compound	symmetry	theory	ΔH_f [eV/atom]
SnAgTeSe4	Imma	r2SCAN+rVV10	-0.14
Lu2HoN3	P-3m1	r²SCAN	-2.06
PdY6Ge2	P-62m	r²SCAN	-0.69
Pt9Ni2Mg	P4/mmm	r²SCAN	-0.27
MnAc2N4	P2_1/m	r²SCAN	-1.04
Hg3B2F8	R-3m	r2SCAN+rVV10	-2.28
In3Ag2	P-3m1	r²SCAN	0.00
LaKP2Se6	P2_1/c	r2SCAN+rVV10	-1.02